Q: What does r²SCAN give for Ga2Al2AsSb3 [R3m] (-0.75% uniaxial strain along [0001])?
A: The lowest optical-branch frequency at the BZ center (negative for an imaginary mode) is 39.91 cm-1.

Q: What does PBEsol give for K2MgH4 [I4/mmm]?
A: The lowest optical-branch frequency at the BZ center (negative for an imaginary mode) is 111.7 cm-1, the average electronic part of the relative permittivity is 3.296, the directionally averaged long-wavelength refractive index is 1.816 and the extraordinary minus ordinary refractive index is -0.032.